Simulation summary

With DFT (r2SCAN), we obtain for neutral antisite S on the P sublattice (S_{P}) in NbPS (Immm) (calculated in a cell of 30 atoms) an avg. 1NN radial relaxation around the defect (+ outward, − inward) of 0.034 angstrom and a maximum displacement of a host atom from its unrelaxed position of 0.120 angstrom.
Calculations on the (001) surface of Ru2Al3 (I4/mmm) (14.3 Å slab) with PET-OMat-S (machine-learned potential) yield a surface energy σ of 1.16 J m-2.
Calculations on the (110) surface of NiCuAl2 (P4/mmm) (8.2 Å film) with DFT (LDA) (remark: doubtful: it includes the strain energy of another functional's geometry) yield a surface energy σ of 1.66 J m-2.
With DFT (r2SCAN), we obtain for the (0001) surface of Cu3Sn (P63/mmc) (6.4 Å slab) a work function φ of 4.64 eV.
Calculations on AlB2-type TiB2 (P6/mmm) with TPSS yield a near-Fermi-level density of states (DOS, window half-width ≈ 0.4 eV) of 0.127 states/eV per atom.
With DFT-PBEsol, we obtain for NbW2 (P-3m1) an E_f of -0.07 eV/atom.
Calculations on the (001) surface of CsI (Fm-3m) (15.3 Å slab) with DFT-PBE yield a surface energy σ of 0.07 J m-2.
Calculations on Zr substituting for Hf in HfTi4N5 (R-3m) (1 in 4) with DFT (r2SCAN) (remark: doubtful) yield a substitution energy E_sub of 0.04 eV.
Calculations on the (0001) surface of InGaO3 (R-3) (14.3 Å film) with DFT-PBE yield a calculated band-gap energy of 1.61 eV. In the lab, bulk InGaO3 (β-Ga2O3 type, C2/m) shows a band gap of 3.3 eV (approximate).
Calculations on the (11-20) surface of Ba2PCl (R-3m) (6.9 Å slab) with DFT (r2SCAN) yield an average nearest-neighbor distance of 3.105 angstrom, a slab thickness between the outermost nuclei of 4.476 angstrom and a minimum interatomic distance of 3.020 angstrom.
Calculations on the (010) surface of orthorhombic Ag2SO4 (5.7 Å slab) with DFT (LDA) yield an electron affinity χ of 5.13 eV.
Calculations on a sheet of Sn2Ge2SSe3 (Pm) (1 layer) with rev-vdW-DF2 yield an average nearest-neighbor distance of 2.592 angstrom, a thickness d from the bottommost to the topmost atom of 8.304 angstrom, an a of 4.021 angstrom and a lattice constant b of 4.370 angstrom.
With WC, we obtain for the (110) surface of YScN2 (P4/mmm) (7.1 Å film) (remark: doubtful: it includes the strain energy of another functional's geometry) a surface energy σ of 1.20 J m-2.
Calculations on Mo2Co2Ni (I4/mmm) with PET-OMat-S (machine-learned potential) yield an E_f of 0.13 eV/atom.
Calculations on Cd2Zn2Te3Se (Fmm2) with MACE-MPA-0+D3(BJ) (machine-learned potential) yield a B0 of 48 GPa.
With PBE+D3(BJ), we obtain for an Al atom occupying a Pb lattice site (Al_{Pb}) in a sheet of PbO (25% Al doping) (remark: doubtful) an electron affinity χ of 2.08 eV.